Q: What does RPBE give for a single Co adatom on Cu(111) with Mo in a quarter of its top layer (remark: not checked against measurements; functionals disagree on its spin; the added element's arrangement is assumed)?
A: The hopping barrier along the easiest diffusion direction is 0.477 eV and the adatom–substrate atom exchange barrier is 0.638 eV.

Q: What does DFT-PBEsol give for an individual Sn atom on the (100) surface of Pt (remark: the same calculation in r2SCAN+rVV10 missed its lab check on barriers)?
A: The hopping barrier along the easiest diffusion direction is 0.853 eV and the adatom–substrate atom exchange barrier is 0.809 eV.